compound	space group	case	functional	density of states N(E) averaged over approximately EF ± 0.2 eV [states/eV per atom]
CdZr4Sc	No. 65	cell parameters taken from ScZr4In	r2SCAN	1.213
Ni8Re	No. 139	-	r2SCAN	1.175